Simulation summary

[GGA-PBEsol] CuSr2O2I2, two-dimensional (2D) nanosheet (remark: doubtful): density of states within about 0.2 eV of the Fermi level = 0.186 states/eV per atom